Computed values

According to r2SCAN shifted to the HSE06 gap, NaTlRuF6 (space group P312) has a n_o(589 nm) of 1.64 and a refractive index along the c axis at 589 nm of 1.66.